DFT-r2SCAN predicts that alpha′-CaB2H8 has an in-plane (ab) electron effective mass of 0.74 m_0 and an electron effective mass along [001] of 1.7 m_0. r²SCAN+U gives NiPO4 [Pna21] an electron effective mass along [001] of 16 m_0 and an electron effective mass along b of 39 m_0. DFT-r2SCAN gives triclinic SrAgNa2F8 [P-1] an electron effective mass m* along a direction tilted 19° from the reciprocal axis b* of 8.2 m_0. DFT-r2SCAN gives tetragonal AgSrP [I41md] an in-plane (ab) electron effective mass of 0.63 m_0 and an electron effective mass along [001] of 34 m_0. DFT-r2SCAN gives KBeScSe3 [Cmcm] an electron effective mass me* along the a direction of 0.36 m_0, an electron effective mass along [001] of 1.7 m_0 and an electron effective mass along b of 2.7 m_0. DFT-r2SCAN predicts that tetragonal Np5NaS8 [I-4] has an in-plane (ab) electron effective mass of 5.5 m_0 and an electron effective mass along [001] of 3.5 m_0. r²SCAN+rVV10 gives monoclinic Ag2RbBr2Cl [P21/m] an effective electron mass at 8° to the c direction of 0.42 m_0, an electron effective mass at 8° from the normal to the bc plane of 0.50 m_0 and an electron effective mass along b of 0.52 m_0. r²SCAN+rVV10 gives KICl2 [P21/c] a me* at 14° from [10−1] of 2.1 m_0, an electron effective mass along b of 4.1 m_0 and a me* at 7° from [101] of 12 m_0. DFT-r2SCAN predicts that Rb2Sn2Ge2O7 [P-3m1] has an in-plane (ab) electron effective mass of 0.49 m_0 and an electron effective mass along [001] of 1.4 m_0. DFT-r2SCAN predicts that monoclinic Bi6MgO15P2 [C2] has an electron effective mass along b of 0.47 m_0, a conduction-band effective mass at 4° from the normal to the (001) plane of 0.82 m_0 and an electron effective mass along a direction 4° from [100] of 2.3 m_0. DFT-r2SCAN predicts that monoclinic Li2NaSiF8 [P2/m] has an electron effective mass at 11° from the normal to the bc plane of 2.0 m_0 and an effective electron mass at 11° to the c direction of 14 m_0. r²SCAN+rVV10 gives monoclinic IrAt3 [C2/m] a me* at 15° from [101] of 0.37 m_0, a me* at 14° from [10−1] of 1.0 m_0 and an electron effective mass along b of 1.2 m_0. DFT-r2SCAN predicts that rhombohedral Sc3Li3SiS8 [R-3m] has an in-plane (ab) electron effective mass of 0.32 m_0 and an electron effective mass along [001] of 2.2 m_0. DFT-r2SCAN predicts that trigonal PbLiRbF6 [P-31c] has an in-plane (ab) electron effective mass of 1.1 m_0 and an electron effective mass along [001] of 1.7 m_0. DFT-r2SCAN predicts that triclinic Tl2Te3O7 [P-1] has a me* at 11° from [01−1] of 0.54 m_0, a me* at 25° from [011] of 0.76 m_0 and an electron effective mass along a direction 17° from [100] of 3.4 m_0. r²SCAN+rVV10 gives tetragonal Rb2CsSbSe4 [I-4] an in-plane (ab) electron effective mass of 1.1 m_0 and an electron effective mass along [001] of 1.2 m_0. DFT-r2SCAN predicts that trigonal FeMg2CaH8 [P-3m1] has an in-plane (ab) electron effective mass of 0.93 m_0 and an electron effective mass along [001] of 0.69 m_0. DFT-r2SCAN predicts that CaSb2H2F14 [P21/c] has an effective electron mass at 10° to the c direction of 0.91 m_0, an electron effective mass along b of 0.99 m_0 and an electron effective mass at 10° from the normal to the bc plane of 1.0 m_0. DFT-r2SCAN predicts that GaPaV2O8 [Cmmm] has an electron effective mass me* along the a direction of 8.2 m_0 and an electron effective mass along b of 14 m_0. DFT-r2SCAN gives KAsIF3 [P-1] a me* at 13° from [11−1] of 3.3 m_0, an electron effective mass at 27° from the normal to the bc plane of 5.1 m_0 and a me* at 3° from [011] of 7.1 m_0. r²SCAN+rVV10 gives monoclinic UTl3Ge2Te6 [C2/m] an electron effective mass along b of 1.4 m_0, an electron effective mass at 2° from the normal to the bc plane of 2.0 m_0 and an effective electron mass at 2° to the c direction of 6.0 m_0. r²SCAN+rVV10 predicts that monoclinic ScYBr3 [C2/m] has an electron effective mass along b of 1.1 m_0, a conduction-band effective mass at 4° from the normal to the (001) plane of 3.3 m_0 and an electron effective mass along a direction 4° from [100] of 4.5 m_0. r²SCAN+rVV10 predicts that monoclinic HgAg2IBr3 [Cm] has a me* at 16° from [10−1] of 0.23 m_0, a me* at 24° from [101] of 0.36 m_0 and an electron effective mass along b of 0.42 m_0. DFT-r2SCAN gives type-V clathrate Si [P63/mmc] an in-plane (ab) electron effective mass of 0.98 m_0 and an electron effective mass along [001] of 0.73 m_0. In the lab, Si (phase not stated) shows an electron mass of 0.19 m_e (smallest effective mass). DFT-r2SCAN gives orthorhombic BaSi2 an electron effective mass along [001] of 0.48 m_0, an electron effective mass along b of 0.54 m_0 and an electron effective mass me* along the a direction of 1.1 m_0. r²SCAN+rVV10 predicts that monoclinic Au2KRb3As2 [Pm] has an electron effective mass along b of 0.18 m_0, a me* at 14° from [10−1] of 0.59 m_0 and a me* at 12° from [101] of 0.82 m_0. r²SCAN+rVV10 predicts that orthorhombic Cd3Tb2Ba4S10 [Cmc21] has an electron effective mass me* along the a direction of 0.31 m_0, an electron effective mass along [001] of 0.57 m_0 and an electron effective mass along b of 1.2 m_0. DFT-r2SCAN gives monoclinic KN3O4 [P21/c] an electron effective mass along a direction 11° from [100] of 7.2 m_0 and a conduction-band effective mass at 11° from the normal to the (001) plane of 22 m_0. r²SCAN+U predicts that hexagonal Fe2BaO4 [P6322] has an in-plane (ab) electron effective mass of 24 m_0 and an electron effective mass along [001] of 6.0 m_0. r²SCAN+rVV10 predicts that SrCu2SnSe4 [I222] has an electron effective mass along [001] of 0.40 m_0, an electron effective mass me* along the a direction of 0.44 m_0 and an electron effective mass along b of 0.61 m_0. DFT-r2SCAN predicts that ε-Ag2V4O11 [C2/m] has an electron effective mass along b of 0.72 m_0 and a conduction-band effective mass at 18° from the normal to the (001) plane of 5.4 m_0. r²SCAN+U gives trigonal PuFePbO6 [P-31c] an in-plane (ab) electron effective mass of 12 m_0 and an electron effective mass along [001] of 4.5 m_0.